First-principles data

Task: estimate the ωB97X-D3(BJ) result for gaseous MgF2⁺ (doublet, cation of: magnesium difluoride).
Answer: Hirshfeld charge of the magnesium atom 1.25 e, Hirshfeld charge per F atom -0.12 e, Hirshfeld spin density on Mg -0.01 and integrated spin density on each F atom (Hirshfeld partitioning) 0.50

Task: estimate the scalar-relativistic PBE0 result for an isolated neutral Cl–Ar atom pair (lowest electronic state found, relative to the separate atoms) (remark: not checked against measurements).
Answer: two-body interaction energy at 2.8 Å separation 0.045 eV and two-body interaction energy at 3 Å separation 0.007 eV

Task: estimate the HSE06 ΔSCF on r2SCAN geometries result for the In self-interstitial (In_i) in zinc-blende indium phosphide (#216) (charge +1, atom: In with 4 P at 2.69 to 2.70 Å and 6 In at 3.09 to 3.10 Å, part of the defect) (remark: such values missed their lab check, which had only other elements; one k-point can split like atoms by about 0.3 eV).
Answer: In 3d core-level shift relative to the perfect crystal -0.05 eV

Task: estimate the PBE0-D3(BJ)//ωB97X-D3(BJ) result for dissociative electron capture by gaseous RuH2(CO)3 to give RuH(CO)3 + H⁻ (remark: not checked against measurements).
Answer: thermochemical onset at 0 K 2.21 eV

Task: estimate the rev-vdW-DF2 result for CH3NH* dissociation to CH2NH* and H* on NiSi(010) with mixed Ni/Si termination (indexed with b < a < c) (remark: not checked against measurements).
Answer: surface reaction energy ΔE, each adsorbate in its own cell -0.31 eV

Task: estimate the PBEsol on rescaled r2SCAN geometries result for a freestanding [110]-oriented nanowire, 0.49 nm in diameter, of rhodium aluminide (#221) (6 atoms per repeat, as Al3Rh3, 300 K, current along the wire) (remark: not checked against measurements; gapped, so only thermal carriers conduct and the value is very unsure).
Answer: Sharvin conductance 0.142 G₀, Sharvin conductance per unit area 0.0588 ×10¹⁵ S/m², (G_bal/A)/(G_bal/A)_bulk 0.139 and σ/σ_bulk (same constant τ) 0.0628

Task: estimate the r2SCAN+rVV10 result for W_2 cluster supported on a WS2 monolayer (lowest flat-lying form).
Answer: r_min(W-W) within the cluster 2.40 Å, nearest-neighbor distance to a surface S atom 2.22 Å, qB(cluster) 1.27 e, μ_spin(cluster), Hirshfeld 0.0 Bohr magnetons and adhesion energy relative to the free cluster frozen in its supported geometry (positive = bound) 2.48 eV

Q: What does r2SCAN meta-GGA give for an In atom (with a share of the trapped electrons; neighbours O at 2.08, 2.10, 2.19, 2.27 and 2.38 Å; nearest metal In at 3.05 Å; 5.49 Å from the defect) at interstitial H (charge -1; as a hydroxyl; nearest metals In at 2.6 Å, Ga at 2.6 Å, In at 2.8 Å, In at 2.8 Å and In at 3.1 Å) in amorphous indium-gallium oxide (3:1 In:Ga) (remark: such values missed their lab check, which had only other elements; a learned potential made the glass; it may ionize in a larger cell; metals trap two of the electrons, and in HSE06 such forms are almost never as stable as charge +1; includes a lasting rearrangement of the glass)?
A: The ¹¹⁵In NQCC (C_Q) is -234 MHz and the EFG asymmetry parameter η is 0.63.

Task: estimate the r2SCAN meta-GGA result for H interstitial in amorphous In-Ga-Zn-O (In:Ga:Zn = 1:2:1) (charge -1, with H bonded to Zn at 1.64 Å, Ga at 1.86 Å, and 2.41 Å from the nearest O) (remark: a learned potential made the glass; this method's wavenumbers just missed their lab check).
Answer: wavenumber of the stiffest harmonic H mode 1554 cm⁻¹ and Bader charge on H -0.47 e

Task: estimate the a collision-limit estimate on r2SCAN-D4//PBE0-D3(BJ) result for the gas-phase reaction YMeCl2 → YCl2 + Me (remark: not checked against measurements).
Answer: upper limit of log10 k∞ (k∞ in s⁻¹) at 200 °C -11.9, upper limit of log10 k∞ (k∞ in s⁻¹) at 300 °C -6.8 and upper limit of log10 k∞ (k∞ in s⁻¹) at 400 °C -3.3

Task: estimate the scalar-relativistic LDA result for an isolated pair of neutral Al and Mn atoms (lowest electronic state found, spin-unrestricted) (remark: unlike r2SCAN's).
Answer: number of excess majority-spin electrons at a distance of 0.9 Å 0.00 and number of excess majority-spin electrons at a distance of 1.2 Å 2

Task: estimate the optB88-vdW//rev-vdW-DF2 result for SiClCH3 adsorbed on Si-terminated NiSi2(111) (remark: the same calculation in rev-vdW-DF2 missed its lab check).
Answer: reaction energy of formation from gaseous CH4, SiH4, HCl and H2 -0.97 eV